- CrBaCl4 [No. 88]: PBE enthalpy of formation -1.73 eV/atom
- Mo3KS3 [No. 176]: HSEsol enthalpy of formation -0.93 eV/atom